ordered LiCl0.75Br0.25 [C2/m, monoclinic], +3% biaxial strain parallel to (001)
functional: MACE-MPA-0 (machine-learned potential)
strain energy Es: 5.481 meV/atom
average of the two in-plane principal stresses (tension taken as positive): 1.442 GPa